Computed values

formula; symmetry; case; functional; remark; total mass-weighted distortion ΔQ (+1/0) [amu^½ Å]; max. atomic displacement, +1/0 [Å]
α-Al2O3; R-3c; P on Al's site, net spin 1 μB at charge +1 and 0 μB at charge 0; DFT-r2SCAN; one charge is never the lowest (negative U); 1.57; 0.14